Calculated properties

Crystal  System  Method  Remark  Result
dissociation of adsorbed CH<sub>3</sub>CH(CH<sub>3</sub>)OH into adsorbed CH<sub>3</sub>CH(CH<sub>3</sub>)O and H on F-precovered Ru(0001) (11.8 F atoms per nm²)  surface cell area 1.02 nm²  r2SCAN+rVV10//rev-vdW-DF2  the same calculation in rev-vdW-DF2 missed its lab check on clean surfaces' barriers  activation barrier from the adsorbed reactant 2.24 eV; energy of the transition state relative to the gas-phase reactant 0.57 eV; energy of the transition state less that on the clean surface, both relative to the gas 0.92 eV
interfacial Pd at coincident Cu(111)/Ti(0001)  1 solute per 0.66 nm², 4:3 surface unit cell match, twist angle 30°, Ti strain -0.6% and -0.6%  r2SCAN meta-GGA  not checked against measurements; an idealized interface, with no sites tried inside the Ti; the conductor would break within itself first  free-surface segregation energy from a substitutional site in bulk Cu (negative if bound) (solute on the Ti fracture surface) -0.40 eV